DFT results

formula  case  functional  remark  result
gas-phase ligand exchange NbH3Cp2 + Al(CH3)3 → NbH2(CH3)Cp2 + AlH(CH3)2  -  transition-state theory with Eckart tunneling on PW6B95-D3(BJ)//ωB97X-D3(BJ)  not checked against measurements  base-10 logarithm of the limiting high-pressure rate constant k_∞ in cm³ molecule⁻¹ s⁻¹ at 100 °C -29.4; base-10 logarithm of the limiting high-pressure rate constant k_∞ in cm³ molecule⁻¹ s⁻¹ at 200 °C -26.5; base-10 logarithm of the limiting high-pressure rate constant k_∞ in cm³ molecule⁻¹ s⁻¹ at 300 °C -24.5; base-10 logarithm of the limiting high-pressure rate constant k_∞ in cm³ molecule⁻¹ s⁻¹ at 400 °C -23.1
otherwise H-covered 4H-SiC(0001) with bilayer steps  reaction SiH2Cl2(g) → SiHCl2* + H* (dissociative adsorption) at two neighbouring atoms of a step's edge (bare C and bare C), 2.62 nm² cell  transition-state theory on RPBE//r2SCAN+rVV10  r2SCAN+rVV10 missed its lab check on barriers; a spin crossing wasn't calculated  log10 of the reaction rate per free site in s⁻¹ from the gas at 1 Torr and 1100 °C 0.5; log10 of the reaction rate per free site in s⁻¹ from the gas at 1 Torr and 1350 °C 0.9; log10 of the reaction rate per free site in s⁻¹ from the gas at 1 Torr and 1600 °C 1.2
amorphous NbN with one Nb atom replaced by Ru  mean value over the sites sampled  DFT (r2SCAN)  not checked against measurements; a learned potential made the glass; the electronic state varies in some hops; sites were chosen for an easy hop of the host's atom  ΔE‡ for the hop into a neighboring Nb vacancy 1.24 eV; ΔQ relative to Nb self-diffusion (ΔE_m − E_b, vacancy mechanism, E_b > 0 for attraction) -0.04 eV
β-Si3N4(0001) with 6.0 NH2 and 6.0 NH per nm²  C atom (bonded to 3 H and N; one of 6 alike) of intact adsorbed Al(NMe2)3, coverage 0.67 per nm²  PBEsol ΔSCF on r2SCAN+rVV10 geometries  its lab check passed, but had no case like this  C 1s BE (vs. E_vac of the adsorbate-free surface, one-point calibration to experiment) 288.97 eV